Computed values

- DyRu2Si2 (space group I4/mmm, No. 139): r2SCAN meta-GGA D_calc 8.49 g/cm3, E_compound − E_competing phases -172 meV/atom, electronic density of states at the Fermi level N(E_F) 0.42 per eV per atom
- TbFe2Si2 (space group I4/mmm, No. 139): r2SCAN meta-GGA D_calc 6.94 g/cm3, E_compound − E_competing phases -32 meV/atom, electronic density of states at the Fermi level N(E_F) 0.27 per eV per atom
- KAu(IO3)4 (space group C2, No. 5): r2SCAN meta-GGA D_calc 5.31 g/cm3, E_compound − E_competing phases -6 meV/atom, cohesive energy 2.87 eV/atom
- TaMoAs2S4 (space group P2/m, No. 10): r2SCAN meta-GGA D_calc 5.51 g/cm3, E_compound − E_competing phases 38 meV/atom, cohesive energy 4.67 eV/atom, electronic density of states at the Fermi level N(E_F) 0.27 per eV per atom
- BaPaO3 (space group Pm-3m): r2SCAN meta-GGA D_calc 7.64 g/cm3, E_compound − E_competing phases 57 meV/atom, cohesive energy 6.84 eV/atom
- SrRh3B2 (space group P6/mmm, No. 191): DFT (PBE) D_calc 8.45 g/cm3, E_compound − E_competing phases -3 meV/atom, cohesive energy 5.76 eV/atom, electronic density of states at the Fermi level N(E_F) 0.22 per eV per atom
- vanadium diantimonide (space group I4/mcm, No. 140): DFT (PBE) D_calc 8.01 g/cm3, E_compound − E_competing phases 36 meV/atom, cohesive energy 3.65 eV/atom, electronic density of states at the Fermi level N(E_F) 0.92 per eV per atom
- chalcopyrite Ga2SbAs: r2SCAN+rVV10 D_calc 5.51 g/cm3, E_compound − E_competing phases 16 meV/atom, cohesive energy 3.29 eV/atom
- ZrMnFeSi2 (space group I-4m2, No. 119): r2SCAN meta-GGA D_calc 5.96 g/cm3, E_compound − E_competing phases -1 meV/atom, cohesive energy 5.19 eV/atom, electronic density of states at the Fermi level N(E_F) 0.45 per eV per atom
- HfIr2Pt (space group P4/mmm, No. 123): r2SCAN meta-GGA D_calc 20.36 g/cm3, E_compound − E_competing phases 4 meV/atom, electronic density of states at the Fermi level N(E_F) 0.39 per eV per atom
- SrSn2S3 (space group P-3m1): r2SCAN meta-GGA D_calc 4.50 g/cm3, E_compound − E_competing phases 107 meV/atom, cohesive energy 3.91 eV/atom
- K2Na4Hg2O5 (space group I4/mmm, No. 139): r2SCAN meta-GGA D_calc 4.33 g/cm3, E_compound − E_competing phases 19 meV/atom, cohesive energy 2.84 eV/atom
- Zr3AuO (space group Cmcm, No. 63): r2SCAN meta-GGA D_calc 9.24 g/cm3, E_compound − E_competing phases -11 meV/atom, cohesive energy 6.12 eV/atom, electronic density of states at the Fermi level N(E_F) 0.65 per eV per atom
- corundum-type thulium(III) sulfide: r2SCAN meta-GGA D_calc 5.97 g/cm3, E_compound − E_competing phases 13 meV/atom [measured: Tm2S3 (Ho2S3 type, P21/m): density 6.27 g/cm³]
- zinc polonide (space group F-43m, No. 216): r2SCAN+rVV10 D_calc 7.33 g/cm3, E_compound − E_competing phases -260 meV/atom, cohesive energy 2.34 eV/atom [measured: density 7.2 g/cm³ (sphalerite)]
- Y3Ni (space group Cmcm, No. 63), non-spin-polarized: r2SCAN meta-GGA D_calc 5.00 g/cm3, cohesive energy 4.42 eV/atom, electronic density of states at the Fermi level N(E_F) 1.301 per eV per atom